Computed values

compound & symmetry & functional & remark & elastic-constant Debye temperature T$_{D}$ [K] \\
\hline
CuK$_{2}$Rb$_{3}$AsP & R3m, #160 & r²SCAN & - & 176.3 \\
Ga$_{2}$SiSe & I$\bar{4}$2d, #122 & GGA-PBEsol & - & 319.6 \\
Sn$_{2}$Au$_{3}$Ge$_{2}$ & C2/m, #12 & GGA-PBEsol & doubtful: it relaxed to a cell whose proportions differ from the given one's by over 8% & 133.2 \\
ordered Mg$_{0.25}$Cd$_{0.75}$Se$_{0.5}$Te$_{0.5}$ & Cm, #8 & r²SCAN & - & 181.6 \\